initially bare GaN(10-10), after adsorbing 12.2 H per nm², removal of one surface atom as NH3(g), 0.99 nm² cell
functional: RPBE//r2SCAN+rVV10
remark: not checked against measurements; an upper bound
removal energy (at the easiest site found, with any ligands taken from the surface): 2.47 eV

freestanding HfO₂ membrane with (111) faces and 6 cation layers, derived from the polar oIII polymorph (Pca2_1), P ∥ c, 1 × (OH⁻ at +P, H⁺ at −P), 2 Y_Hf + 1 V_O per 45 Å² cell, dopants in the −P surface cation layer
functional: PBEsol on r2SCAN+rVV10 geometries
remark: not checked against measurements; includes a lasting rearrangement of the host
solution energy (taking up bixbyite Y2O3 and giving off monoclinic HfO2): -0.453 eV per Y

IGZO in R3m, No. 160, niobium at the zinc position, ordered host, 1×10²⁰ defects per cm³ in charge state +3, excluding free-carrier scattering
functional: HSE06 (partly with r2SCAN force constants) + T-matrix and Boltzmann transport
remark: the same calculation in r2SCAN missed its lab check on dopants that give free carriers; the defect's scattering is probably a little low; the real, disordered material conducts heat much less well
mean phonon-defect scattering rate from the force-constant change alone (0.5 THz): 0.066 ns⁻¹
mean phonon-defect scattering rate from the force-constant change alone (1 THz): 1.7 ns⁻¹

monoclinic ZrO2 in P21/c, Cl on O's site next to interstitial F, charge -1, spin 1/2, on the O site with 3 Zr at a mean 2.09 Å, about C1 symmetry, nucleus: Zr with 6 O at 2.12 to 2.30 Å and 1 Cl at 2.48 Å, with the most spin
functional: DD-PBE0 on HSE06 geometries
remark: not checked against measurements
quadrupole coupling eQVzz/h of ⁹¹Zr: -27.4 MHz

tantalum-doped Ga₂O₃ in the α (R-3c) phase (Ta on 6.25% of Ga sites, 2.6×10²¹ Ta atoms per cm³), periodic neutral impurities, r2SCAN lattice of the undoped host, spin-orbit coupling neglected
functional: DFT (r2SCAN)
remark: the same calculation in HSE06 missed its lab check; dopant states pin the Fermi level, so the carrier count is an estimate
calculated change in the band gap on doping (between the host-like band edges): 0.253 eV

S/4H-SiC(112̄0) at 0.9 S per nm², starting from the bare surface, surface area of 1.07 nm² per cell
functional: r2SCAN+rVV10
remark: from a provisional projection
mean ICOHP of the intact back bonds to C before the modification (surface Si bonded to 1 S of the added atoms): -8.46 eV
mean ICOHP of the intact back bonds to C after the modification (surface Si bonded to 1 S of the added atoms): -7.50 eV

amorphous form of In₂O₃, O atom (neighbours In at 2.04 Å (which has 5 O), In at 2.06 Å (6 O), In at 2.07 Å (5 O); 2.57 Å from the defect) at an O vacancy holding one H (charge +1; as H on metal; the missing O was bonded to 4 In; nearest metals In at 2.1 Å, In at 2.1 Å, In at 2.4 Å, In at 2.5 Å and In at 3.5 Å)
functional: r2SCAN ΔSCF
remark: not checked against measurements; a learned potential made the glass; without the cell's charged background, about 0.2 eV higher per unit of positive charge
core-level O 1s binding-energy shift (relative to its element's mean in the defect-free film): 0.04 eV

a 2-atom Pt cluster on Si(111), with one H on each top Si atom, lowest form found, including any reaction with the surface
functional: HSE06+D3(BJ)//r2SCAN+rVV10
remark: the same calculation in r2SCAN+rVV10 missed its lab check; it reacts with the surface, and a lower structure may well be missing
binding energy per atom against isolated adatoms (positive if bound): 0.14 eV

zinc-blende gallium(III) arsenide in F4̄3m, No. 216, iridium at the gallium position, charge +1, spin 1/2, about C3v symmetry, nucleus: As with 4 Ga at 2.45 to 2.46 Å, 6.14 Å from the atom with the most spin, mean of 3 alike
functional: hybrid DFT (HSE06)
remark: sensitive to the k-mesh; the isotropic part lacks core polarization; in a test radical the isotropic part was over 25% off the all-electron value
principal ⁷⁵As hyperfine value (smallest in size): 36.8 MHz
principal ⁷⁵As hyperfine value (middle in size): 37.7 MHz
principal ⁷⁵As hyperfine value (largest in size): 53.4 MHz

divanadium nitride in P3̄1m, No. 162, iron at the vanadium position, rich limits from the elemental reference phases or the onset of spontaneous vacancy formation, neglecting secondary compound phases
functional: optB86b-vdW on r2SCAN geometries
remark: not checked against measurements
solution energy (V-rich, Fe from bulk Fe): 1.68 eV
solution energy (N-rich, Fe from bulk Fe): 0.03 eV

Ru(0001) surface with a 1/4 ML p(2×2) oxygen adlayer in hcp hollow sites, C atom (bonded to H, 2 C and Hf; one of 8 alike) of intact adsorbed Hf(MeCp)2Me(OMe), adsorption density 0.57 nm⁻²
functional: PBEsol ΔSCF on r2SCAN+rVV10 geometries
remark: its lab check passed, but had no case like this; at best metastable, as a reacted form is lower
core-level C 1s binding energy (from the Fermi level, calibrated to one measured line): 284.51 eV

gas-phase abstraction Ru(MeCp)2 + NH2 → Ru(cyclo[C(CH2)CHCHCHCH])(MeCp) + NH3
functional: ωB97X-D3(BJ)
reaction entropy at 298 K and 1 bar: 6.2 J/(mol K)
zero-point contribution to the reaction enthalpy: 3.4 kJ/mol

reaction Ir(MeCp)(cod)* → Ir(MeCp)* + cod* on Ir(111) precovered with 7.4 O per nm², 1.61 nm² cell, cod: 1,5-cyclooctadiene
functional: optB88-vdW//rev-vdW-DF2
remark: the same calculation in rev-vdW-DF2 missed its lab check on clean surfaces' barriers; DFT didn't follow the whole path; it binds differently on the clean surface; the clean surface's value is doubtful
energy of the transition state less that on the clean surface, both relative to the gas: -0.07 eV

GaAlAs₂ (P-4m2) with a substitutional Zn concentration of 6.8×10²⁰/cm³ (6.25% of Ga lattice sites), long-range-ordered alloy, regularly spaced neutral dopants, constrained to the pristine r2SCAN cell, no SO coupling
functional: TASK on r2SCAN geometries
remark: the same calculation in HSE06 missed its lab check
calculated change in the band gap (undoped host with as many holes in jellium): 0.015 eV
optical effective mass (undoped host with as many holes in jellium): 0.481 m_e
unscreened plasma energy (undoped host with as many holes in jellium): 1.40 eV

clean Mo(110), surface Mo atom (bonded to 10 Mo, and to C of the adsorbate; 0.1 Å above the adsorbate-free surface's top heavy atom) beside intact adsorbed HCHO, adsorption density 0.89 nm⁻²
functional: r2SCAN ΔSCF on r2SCAN+rVV10 geometries
core-level Mo 3d5/2 binding energy (from the Fermi level, calibrated to one measured line): 227.78 eV
core-level Mo 3d5/2 binding-energy shift (relative to the substrate's own line): -0.12 eV
initial-state part of the Mo 3d5/2 shift (relative to the substrate's own line): 0.00 eV
final-state (screening) part of the Mo 3d5/2 shift (relative to the substrate's own line): -0.12 eV

Y/Nb co-substituted Pca2₁ HfO₂ (Y on 6.25% of cation sites, Nb on 6.25% of cation sites), polar-phase (001) in-plane lattice, ε∥ = -2%, this phase in its lowest-energy epitaxial orientation, single quasirandom Hf₂₈Y₂Nb₂O₆₄ supercell
functional: DFT-LDA
remark: not checked against measurements
calculated band gap (counting any defect levels): 3.2 eV

titanium disilicide in Cmcm, No. 63, freestanding 4.28-nm-thick (010)-oriented thin film, slab of 31 atomic planes cleaved to leave Si 1.99 Å above the underlying Ti plane on each face, conduction along [001] at 300 K
functional: PBEsol on rescaled r2SCAN geometries
remark: not checked against measurements
ballistic conductance per width (Fermi level shifted by -0.2 eV): 23.0 G₀/nm
ballistic conductance per width (Fermi level shifted by -0.1 eV): 22.6 G₀/nm
ballistic conductance per width (Fermi level shifted by +0.1 eV): 21.8 G₀/nm
ballistic conductance per width (Fermi level shifted by +0.2 eV): 21.6 G₀/nm

gas-phase dissociative ionization e⁻ + AsH(OiPr)2 → As(OiPr)2⁺ + H + 2 e⁻
functional: PBE0-D3(BJ)//ωB97X-D3(BJ)
remark: not checked against measurements
thermochemical threshold energy at 0 K: 9.40 eV

reactant complex (RC) for the ligand-exchange reaction HfHCl₃ + BH₃ → HfH₂Cl₂ + BH₂Cl in the gas phase, S = 0
functional: ωB97X-D3(BJ)
H-B Mayer bond order (additional bond between the two reactants): 0.66
total Hirshfeld charge on the first reactant's atoms: 0.13 e

Mo(N(CH3)2)4 adsorbed on Si-terminated tetragonal MoSi2(112) precovered with 4.8 H per nm², in-plane cell area 1.65 nm²
functional: rev-vdW-DF2
net Bader charge on the adsorbate: -0.52 e
work function change on adsorption: -1.37 eV
highest harmonic wavenumber of the adsorbate: 3064 cm-1

bixbyite yttrium(III) oxide, vacancy on the yttrium sublattice complexed with fluorine at the oxygen position, charge -1, spin 1/2, on the Y site with 6 O at a mean 2.28 Å, about C1 symmetry, nucleus: O with 4 Y at 2.27 to 2.37 Å, 2.76 Å from the atom with the most spin
functional: DD-PBE0 on HSE06 geometries
remark: this charge is never the stable one
isotropic ¹⁷O hyperfine coupling a: -5.96 MHz
axial ¹⁷O hyperfine coupling b (A∥ = a + 2b): -6.87 MHz
quadrupole coupling eQVzz/h of ¹⁷O: -0.54 MHz
net spin on the atom (in its Voronoi cell): 0.037 electrons

Ti diffusion in the Σ9 symmetric tilt grain boundary of fcc Al with (221) boundary plane and [11̄0] tilt axis
functional: DFT (r2SCAN)
remark: this method missed its lab check
energy of the substitutional Ti above the most stable state of Ti there: 0.00 eV
energy of the pair of substitutional Ti and a vacancy on Al sites above the most stable state of Ti there: 0.33 eV
energy of the Ti interstitial or interstitialcy above the most stable state of Ti there: 0.75 eV

missing N atom near the interface of a Si₃N₄ film on GaN(11̄00), 1.6 Å deep in GaN, measured from interface 2, 4-fold coordinated by Ga
functional: hybrid DFT (HSE06)
remark: one site in one model; a metastable level; not converged with the cell's size; this method missed its lab check
transition level above valence band of GaN (+3/+2): 0.86 eV
transition level below conduction band of GaN (+3/+2): 2.35 eV
transition level above valence band of amorphous Si3N4 (+3/+2): -0.15 eV
transition level below conduction band of amorphous Si3N4 (+3/+2): 4.59 eV

α-cristobalite SiO₂(101) with 4.9 single Si-OH groups per nm², reaction O-H* + Mn(MeCp)(CO)3 → O-Mn(CO)3* + MeCpH (first ligand exchange), A = 1.63 nm² per surface cell
functional: ωB97M-V//r2SCAN+rVV10
remark: not checked against measurements
adsorption energy before reaction (negative if bound): -0.78 eV
reaction energy (from the separated reactants to the separated products): 1.66 eV
reaction energy (from the separated reactants to the adsorbed products, before desorption): 0.91 eV
desorption energy of the gaseous product: 0.75 eV